Computed values

HfSiO₄ (I4₁/amd), F_O-Hᵢ pair, charge 0, C1 symmetry, local vibrational mode: the highest of 4, mainly a stretch of Si-H
functional: HSE06 at r2SCAN's lattice
harmonic wavenumber (96-site cell, one k-point): 2382 cm-1

AlN(10-10), with one NH2 on each top Al and one H on each top N, band of the antisymmetric N-H stretch of NH2 bonded to Al and Hf (one mode per cell) at the reacting site after the step N-H* + HfCl4 → N-HfCl3* + HCl, 0.9 nm² cell
functional: PBEsol
remark: the product may have lower forms
harmonic wavenumber: 3390 cm-1

amorphous SiO₂ with 4.1 OH/nm², band of the antisymmetric Si-H stretch of SiH3 bonded to O (one mode per cell) at the reacting site before the step O-H* + O-SiH3* → (O)2SiH2* + H2 (earlier: SiH3(NiPr2) binds at O-H and loses NiPr2 as HNiPr2), 1.5 nm² supercell
functional: r2SCAN+rVV10
remark: such values missed their lab check in r2SCAN+rVV10; one small patch, and a learned potential made the glass
harmonic wavenumber: 2260 cm-1
anharmonic wavenumber (Morse estimate): 2184 cm-1
harmonic wavenumber with D in place of H: 1634 cm-1

baddeleyite-type HfO₂, C_O-Lu_Hf pair, charge 0, at a 3-fold site of O, C1 symmetry, local vibrational mode: the only one
functional: RPBE at r2SCAN's lattice
remark: its lab check passed, but had no case like this
harmonic wavenumber: 872 cm-1

gaseous GeI3, name: triiodogermyl radical
functional: ωB97X-D3(BJ)
harmonic wavenumber (mode 1 of 6 in ascending order): 61 cm-1
harmonic wavenumber (mode 2 of 6 in ascending order): 62 cm-1
harmonic wavenumber (mode 3 of 6 in ascending order): 91 cm-1
harmonic wavenumber (mode 4 of 6 in ascending order): 211 cm-1
harmonic wavenumber (mode 5 of 6 in ascending order): 284 cm-1
harmonic wavenumber (mode 6 of 6 in ascending order): 284 cm-1

Si(001)-2×1 surface without adsorbates, band of the rock of CH3 bonded to Si (mixed with the wag of SiH2 bonded to C and Ge; the lower in wavenumber of 2 such; one mode per cell) at the reacting site after the step SiH3CH3(g) → SiH2CH3* + H* (at neighbouring atoms of two dimers in one row (bare Si and bare Ge)), 2.4 nm² supercell
functional: r2SCAN+rVV10
remark: the product may have lower forms
harmonic wavenumber: 853 cm-1
harmonic wavenumber with D in place of H: 666 cm-1

gaseous BClI⁺, singlet, cation of: chloroiodoboron
functional: ωB97X-D3(BJ)
harmonic wavenumber (mode 1 of 4 in ascending order): 282 cm-1
harmonic wavenumber (mode 2 of 4 in ascending order): 283 cm-1
harmonic wavenumber (mode 3 of 4 in ascending order): 384 cm-1
harmonic wavenumber (mode 4 of 4 in ascending order): 1320 cm-1

θ-Al₂O₃ (C2/m), N_O-V_Al pair, charge +3, at a 3-fold site of O, Cs symmetry, local vibrational mode: the 2nd highest of 2
functional: r²SCAN
remark: its lab check passed, but had no case like this
harmonic wavenumber: 1060 cm-1
harmonic wavenumber (¹⁵N in place of ¹⁴N at the defect's N): 1038 cm-1

β-Si₃N₄, Hf_Si-P_Si pair, charge -1, C1 but nearly Cs symmetry, local vibrational mode: the only one, mostly of atoms other than the defect's P, in a phonon gap
functional: r²SCAN
remark: its lab check passed, but had no case like this; the structure may be metastable in r2SCAN
harmonic wavenumber: 782 cm-1
harmonic wavenumber (¹⁵N in place of ¹⁴N at an N 1.70 Å from the defect's P): 776 cm-1

monoclinic ZrO2 (P21/c), N on O's site, charge +4, at a 3-fold site of O, C1 symmetry, local vibrational mode: the highest of 2
functional: r²SCAN
remark: its lab check passed, but had no case like this
harmonic wavenumber: 1118 cm-1
harmonic wavenumber (¹⁵N in place of ¹⁴N at the defect's N): 1096 cm-1

gaseous TaCl2Br⁻, quartet, anion of: bromodichlorotantalum
functional: ωB97X-D3(BJ)
harmonic wavenumber (mode 1 of 6 in ascending order): 39 cm-1
harmonic wavenumber (mode 2 of 6 in ascending order): 54 cm-1
harmonic wavenumber (mode 3 of 6 in ascending order): 71 cm-1
harmonic wavenumber (mode 4 of 6 in ascending order): 225 cm-1
harmonic wavenumber (mode 5 of 6 in ascending order): 326 cm-1
harmonic wavenumber (mode 6 of 6 in ascending order): 332 cm-1

gaseous MoHF2, name: difluorohydridomolybdenum
functional: ωB97X-D3(BJ)
harmonic wavenumber (mode 1 of 6 in ascending order): 113 cm-1
harmonic wavenumber (mode 2 of 6 in ascending order): 171 cm-1
harmonic wavenumber (mode 3 of 6 in ascending order): 585 cm-1
harmonic wavenumber (mode 4 of 6 in ascending order): 683 cm-1
harmonic wavenumber (mode 5 of 6 in ascending order): 723 cm-1
harmonic wavenumber (mode 6 of 6 in ascending order): 1915 cm-1

H-covered Ge(001)-2×1, with its top layer of Si, band of the bend of H bonded to two Si (mixed with the bend of SiH bonded to two Ge; the higher in wavenumber of 2 such; one mode per cell) at the reacting site after the step H* + H* → H2(g) (with both atoms from the first of two neighbouring top atoms that aren't dimerised (SiH-H and SiH-H); each site atom also has an outer H), 2.6 nm² supercell
functional: rev-vdW-DF2
remark: the product may have lower forms
harmonic wavenumber: 738 cm-1

H-covered 3C-SiC(001)-2×1, band of the bend of SiH bonded to two C and Si (the higher in wavenumber of 2 such; one mode per cell) at the reacting site after the step CH3(g) + H* → CH4(g) (at a surface Si atom), 1.5 nm² supercell
functional: r2SCAN+rVV10
remark: the product may have lower forms; less sure, as it couples to atoms that were held
harmonic wavenumber: 756 cm-1
harmonic wavenumber with D in place of H: 564 cm-1

monoclinic Ga₂O₃, Cᵢ, charge +4, Cs symmetry, local vibrational mode: the 3rd highest of 4 found about its light atoms, mostly of atoms other than the defect's C
functional: HSE06 at r2SCAN's lattice
remark: its lab check passed, but had no case like this; further local modes may be missing
harmonic wavenumber: 1086 cm-1

gaseous GaCl2⁻, singlet, anion of: gallium dichloride
functional: ωB97X-D3(BJ)
harmonic wavenumber (mode 1 of 3 in ascending order): 114 cm-1
harmonic wavenumber (mode 2 of 3 in ascending order): 250 cm-1
harmonic wavenumber (mode 3 of 3 in ascending order): 278 cm-1